Computed values

ZrSiO4 in I41/amd, vacancy of O next to a vacancy of Si, charge -1, spin 1/2, about C1 symmetry, nucleus: Zr with 8 O at 2.00 to 2.40 Å, 2.15 Å from the atom with the most spin
functional: DD-PBE0 on HSE06 geometries
remark: this charge is never the stable one; the isotropic part is numerically unsure by about 3 MHz; the isotropic part lacks core polarization
a_iso(⁹¹Zr): -3.56 MHz

amorphous In-Zn oxide (In:Zn = 2:1), Zn atom (bonded to 4 O; 3.84 Å from the defect) at interstitial H (charge +1; as a hydroxyl; nearest metals Zn at 2.4 Å, In at 2.5 Å, Zn at 2.5 Å, In at 2.9 Å and Zn at 3.1 Å)
functional: HSE06 on r2SCAN geometries
remark: such values missed their lab check; a learned potential made the glass
⁶⁷Zn C_Q: 35.3 MHz

4-layer GaSe with AbbA BccB CbbC BaaB stacking, stacking written from the bottom layer up, anion sites capitalized
functional: DFT (LDA)
remark: not checked against measurements
average electrostatic potential at the atoms of layer 2 relative to those of layer 1 (layers numbered from the bottom): -22.2 mV
average electrostatic potential at the atoms of layer 3 relative to those of layer 2 (layers numbered from the bottom): 2.1 mV
average electrostatic potential at the atoms of layer 4 relative to those of layer 3 (layers numbered from the bottom): -42.0 mV

O3 on clean monoclinic WO3(001), molecular adsorbate, areal density 0.92 nm⁻²
functional: r2SCAN+rVV10
E_def(surface): 0.08 eV
adsorbate contribution to the deformation energy: 0.03 eV
adsorbate-surface interaction energy E_int at the adsorbed geometry: -0.80 eV
E_c^nl contribution to E_ads: -0.23 eV
ΔZPVE upon adsorption: 0.05 eV
highest normal-mode wavenumber of the adsorbate in the harmonic approximation: 1282 1/cm

decomposition of *(CH3)2NNH2 to *N(CH3)2 and *NH2 on C6H6-modified Mo(110) (C6H6 coverage 1.7 nm⁻²), supercell area of 1.75 nm²
functional: r2SCAN+rVV10//rev-vdW-DF2
remark: the same calculation in rev-vdW-DF2 missed its lab check on clean surfaces' barriers; any barrier to entering the layer is left out
saddle-point energy with respect to the gaseous reactant: -1.18 eV

amorphous In-Ga-Zn oxide (In:Ga:Zn = 5:1:6), In atom (bonded to 5 O; 3.60 Å from the defect) at interstitial H (charge -1; as a hydroxyl; nearest metals Zn at 2.5 Å, Zn at 2.6 Å, Ga at 2.6 Å, Zn at 2.7 Å and Zn at 3.0 Å)
functional: LAK on r2SCAN geometries
remark: such values missed their lab check, which had only other elements; a learned potential made the glass; it may ionize in a larger cell; metals trap two of the electrons, and in HSE06 such forms are almost never as stable as charge +1; includes a lasting rearrangement of the glass
QCC C_Q for In-115: 336 MHz

CaO in Fm-3m, (100) surface, 16.8 Å slab, relaxed in the 1×1 cell, cut between atomic planes 2.40 Å apart, with Ca and O outermost on both sides, for the O atom 2.36 Å below the outermost atom
functional: DFT (r2SCAN)
out-of-plane displacement Δz from the bulk site (positive outward): 0.01 angstrom
lateral displacement relative to the bulk-terminated position: 0.00 angstrom
q_Bader: -1.51 e
minimum O-Ca distance: 2.357 angstrom

H interstitial in an amorphous In-Si mixed oxide (In:Si = 5:1 by moles of metal)
functional: r2SCAN + transition-state theory
remark: a learned potential made the glass; the activation energy is too high, to judge by measurements on In-Ga-Zn oxides
inter-sample standard deviation of the diffusivity activation energy, charge state +1, between 100 and 400 °C: 0.17 eV

Cl on O's site in amorphous InGaZnO4 of low density (5.24 g/cm³), mean over sites
functional: DD-PBE0 + transition-state theory with r2SCAN prefactors
remark: a learned potential made the glass; not checked against measurements; only 4 of 8 sites gave a value; a lower hop is often missed; one hop doesn't show how mobile it is
log10(rate/s⁻¹) of the lowest-barrier Cl hop to a new site, q = +1, T = 100 °C: -7.6
log10(rate/s⁻¹) of the lowest-barrier Cl hop to a new site, q = +1, T = 250 °C: -1.7
log10(rate/s⁻¹) of the lowest-barrier Cl hop to a new site, q = +1, T = 400 °C: 1.6

gas-phase dissociation MnCp(CO)2(OH2) → Mn(CO)2(OH2) + Cp
functional: r2SCAN-D4//ωB97X-D3(BJ)
remark: not checked against measurements; the double hybrid and the other functionals disagree
dissociation energy at 0 K: 4.06 eV

gas-phase ligand-exchange reaction MoOCl3 + Zn(C2H5)2 → MoO(C2H5)Cl2 + Zn(C2H5)Cl
functional: ωB97X-D3(BJ)
entropy change of the reaction at 298 K and 1 bar: -9.6 J/(mol K)
vibrational zero-point term in Δ_rH: 2.3 kJ mol⁻¹

amorphous In-Ga oxide (In:Ga = 2:1), In atom (bonded to 5 O; 3.95 Å from the defect) at interstitial H (charge +1; as a hydroxyl; nearest metals In at 2.4 Å, In at 2.4 Å, In at 2.7 Å, Ga at 2.7 Å and Ga at 2.9 Å)
functional: DFT (r2SCAN)
remark: not checked against measurements; a learned potential made the glass; without the cell's charged background, about 0.2 eV higher per unit of positive charge; with the core hole its sign may differ
initial-state In 1s core-level shift (CLS) from the mean In binding energy in the defect-free film: -0.13 eV
initial-state chemical shift of the In 1s XPS binding energy from the same atom's defect-free value: 0.00 eV

TaB2 in P6/mmm, W migration by the interstitial mechanism
functional: RPBE on r2SCAN geometries
remark: not checked against measurements
activation energy for migration within the (001) plane: 1.97 eV
upper bound on the 3D migration barrier: 3.55 eV
solution energy at the highest saddle point, relative to bulk W: 11.65 eV
E_int − E_min, with E_int for the true interstitial and E_min for the lowest-energy form, on a host site: 0.45 eV
E_m for the direct interstitial mechanism, solute never residing on a host site: 2.89 eV

gallium monoarsenide in F-43m, Li_i at the As core of the perfect 60° dislocation, Burgers vector 1/2⟨110⟩, line along ⟨110⟩, glide plane (111), core structure: glide set, with a 5/7 ring and a single period, one defect per 16.0 Å of line
functional: DFT (r2SCAN)
nearest-neighbor distance of Li at the dislocation core, charge state +1: 2.55 angstrom
Löwdin Q(Li), core site, charge state +1: 0.73 e
distance from the dislocation core center to the most stable site, q = +1: 1.3 angstrom
excess Voronoi volume, in the undecorated dislocation core, of the lowest-energy site for defect charge +1: 5.5 %

elementary step SiCl4* → SiCl3* + Cl* on RuSi(110) (CsCl structure, Ru/Si termination) precovered with 12.3 F nm⁻², supercell area of 0.97 nm²
functional: RPBE//rev-vdW-DF2
remark: the layer has a lower arrangement that the search missed; the surface itself rearranges; counts from the reactant's rearranged layer; the top may be too high, as its layer is in a higher form than the reactant's; may include a further rebuilding of the surface; only an estimate, as no saddle converged; DFT didn't follow the whole path; the clean surface's value is doubtful; it binds differently on the clean surface
change in transition-state energy from the clean surface, with both energies relative to the gas: 3.99 eV

fluorinated (001)-oriented m-HfO2 slab with 7.6 bridge-bonded F atoms per nm², F atom (bonded to B) of intact adsorbed BF3, θ = 0.95 nm⁻²
functional: HSE06 ΔSCF on r2SCAN+rVV10 geometries
remark: not checked against measurements; one of several forms of this termination; the surface is metastable, as it has a lower form
E_B(F 1s) − E_B(F 1s, F bonded to B in BF3 gas): -2.84 eV

alpha-Al2O3 in R-3c, C on Al's site next to La on Al's site, charge +2, C1 symmetry
functional: PBEsol at r2SCAN's lattice
⟨d(C–O)⟩ over 3 O neighbors of the defect C: 1.298 angstrom

diffusion of F toward the bulk at the Co/Si-terminated CoSi2(110) surface, 4.9 F/nm² (4/cell), weakest-bound adatom, surface → subsurface (≤ 2.15 Å deep), most stable site of each, rest on the surface
functional: rev-vdW-DF2
remark: not checked against measurements
effective barrier for the overall process, ZPE not included: 4.02 eV
zero-point vibrational energy (ZPVE) correction to the barrier height: -0.02 eV
attempt frequency at 300 °C: 2.4e+12 s⁻¹

single In adatom at a close-packed step on the Ir(100) surface
functional: transition-state theory on RPBE with r2SCAN+rVV10's prefactor
remark: the same calculation in r2SCAN+rVV10 missed its lab check on barriers
terrace diffusion hop rate per path at 25 °C: 210000 s⁻¹
terrace diffusion hop rate per path at 100 °C: 6e+06 s⁻¹
terrace diffusion hop rate per path at 250 °C: 2.8e+08 s⁻¹
terrace diffusion hop rate per path at 400 °C: 2.3e+09 s⁻¹

α-cristobalite SiO2(101) slab bearing 4.9 single silanols (≡Si-OH) per square nanometer of surface, band of the Si-O stretch of OH bonded to Si (mixed with the motion of the slab's own bonds; bend of OH bonded to Si; the lower in wavenumber of 2 such; one mode per cell) at the reacting site after the step O-HfI3* + H → O-HfI2* + HI (earlier: HfI4 binds at O-H and loses I as HI), 1.6 nm² surface cell
functional: DFT-PBEsol
remark: the product may have lower forms
average length of the bonds undergoing the stretching vibration: 1.652 angstrom

interfacial Ge dangling bond (O₂Ge back-bonds) at the Ge(001)/GeO2 interface, structural model 2, 1.1 Å into the amorphous GeO2 from interface 1, total charge 0, reaction: Ge-H → H in one of that atom's back bonds
functional: r2SCAN + harmonic transition-state theory
remark: one path at one site in one model; the bonds that change differ from those named; only H's modes are counted; no tunnelling; not checked against measurements
k_H/k_D for the forward reaction at 125 °C: 1.7
k_H/k_D for the forward reaction at 400 °C: 1.5
hydrogen-to-deuterium isotope effect on the backward reaction rate at 125 °C: 1.6
hydrogen-to-deuterium isotope effect on the backward reaction rate at 400 °C: 1.5

diamond-cubic germanium in Fd-3m, pair made of a substitutional C atom and a substitutional N atom, at the measured lattice, charge 0, spin 1/2, about C3v symmetry, nucleus: C with 3 Ge at 1.99 Å, part of the defect and with the most spin
functional: DD-PBE0 on HSE06 geometries
¹³C Fermi contact term a: 61.2 MHz
axial component b of the carbon-13 hyperfine tensor (A∥ = a + 2b): 42.8 MHz
N↑ − N↓ in the atom's Voronoi cell: 0.489 electrons

interstitial C near the interface of SiO2 on 4H-SiC(1-100), 6.2 Å into the 4H-SiC from interface 2, bonded to 1 C + 2 Si at charge +2, bonded to 4 Si at charge -2
functional: TASK
remark: one site in one model; the defect moves or rebonds away from this site; its depth differs with its charge; the same calculation in HSE06 missed its lab check
effective U for charge state -1: 0.71 eV

amorphous In-Ga-Zn oxide (In:Ga:Zn = 3:1:1), O atom (bonded to 1 In and 2 Ga; 2.80 Å from the defect) at interstitial H (charge +1; as a hydroxyl; nearest metals In at 2.5 Å, Ga at 2.6 Å, In at 2.7 Å, In at 2.7 Å and In at 2.7 Å)
functional: LAK on r2SCAN geometries
remark: such values missed their lab check; a learned potential made the glass
¹⁷O NMR quadrupolar coupling parameter C_Q: 4.76 MHz

a Ge dangling bond (backed by two Si and one Ge) near the interface of SiO2 on relaxed Si0.5Ge0.5(001), 0.5 Å into the Si0.5Ge0.5 from interface 2, total charge 0, reaction: Ge• + NH3 → Ge-NH2 + H
functional: r2SCAN+rVV10
remark: one path at one site in one model; the bonds that change differ from those named; the released atom ends up bonded, not free; not checked against measurements
barrier height for the reverse reaction: 0.38 eV

inward diffusion of N at the Si/Ti-terminated C54-TiSi2(131) surface, axes a < b < c, the most weakly bound atom of an adsorbed layer of 5.4 N atoms/nm² (4 per cell), with the others left on the surface, from its most stable site up to 2.15 Å deep to that 2.15 to 4.3 Å deep
functional: RPBE on rescaled rev-vdW-DF2 geometries
remark: not checked against measurements; metastable, as a structure with a displaced host atom lies lower
effective barrier for the overall process, ZPE not included: 1.90 eV

wurtzite zinc monoxide in P63mc, Ru-for-Zn substitution
functional: hybrid DFT (HSE06)
nearest-neighbour distance d_NN of Ru (neighbour: O), charge +3: 1.77 angstrom
ruthenium displacement from the lattice site in the +3 charge state: 0.31 angstrom
nearest-neighbour distance d_NN of Ru (neighbour: O), charge +2: 1.87 angstrom
ruthenium displacement from the lattice site in the +2 charge state: 0.33 angstrom
nearest-neighbour distance d_NN of Ru (neighbour: O), charge +1: 1.97 angstrom
ruthenium displacement from the lattice site in the +1 charge state: 0.36 angstrom

wurtzite aluminium nitride, pair made of a Ge-for-Al substitution and a Sc-for-Al substitution, charge 0, spin 1/2, about C1 symmetry, nucleus: Al with 4 N at 1.87 to 1.90 Å, 3.17 Å from the atom with the most spin
functional: hybrid DFT (HSE06)
remark: this charge is never the stable one
²⁷Al C_Q: -2.19 MHz
η_EFG: 0.40
N↑ − N↓ in the atom's Voronoi cell: 0.010 electrons
PAW-sphere s spin population of the atom: 0.002 electrons
local p-channel spin population (PAW-sphere projection): 0.002 electrons
d-orbital spin population in the atom's PAW sphere: 0.002 electrons

columbium in Im-3m, (110)[1-10] shear loading, all other σ_ij = 0
functional: DFT (r2SCAN)
lowest Christoffel eigenvalue ρv² over all propagation directions at 3.5% shear strain: 2.7 GPa

BN in F-43m, Cu on B's site, charge -1, 1 unpaired electron, no free-carrier scattering
functional: r2SCAN + T-matrix and Boltzmann transport
remark: this method missed its lab check on dopants that give free carriers; the defect's scattering is probably a little low; leaves out scattering by the defect's spin or reorientation; rough, as its electronic state depends on the k-points; the force constants are rough
lattice thermal conductivity (LTC) with 1 × 10^17 defects/cm^3 at T = 300 K: 809 W/mK
κ_lat(300 K) at a defect concentration of 1×10¹⁸ cm⁻³: 773 W/mK
k_L (300 K, defect conc. 1e19 cm⁻³): 600 W/mK
κ_L at 300 K with 1 × 10²⁰ defects/cm³: 269 W/mK

zinc blende GaN with Ca on 4.17% of the cation sites and Ge on 4.17% of the cation sites, stress-free, one quasi-random Ga44Ca2Ge2N48 cell
functional: DFT (r2SCAN)
remark: not checked against measurements
E − E_wz: 28.7 meV per formula unit

aluminum and tungsten co-doped Hf0.5Zr0.5O2, monoclinic P21/c polymorph, 12.5% and 6.25% of cation sites respectively, cell and ions relaxed to zero stress, single Hf13Zr13Al4W2O64 SQS cell
functional: HSE06 on r2SCAN+rVV10 geometries
remark: not checked against measurements
shift of the highest occupied level from its position in the polar Pca2_1 phase, using anion alignment: 0.05 eV
lowest unoccupied level relative to that of the polar Pca21 phase, aligned at the anions: 0.26 eV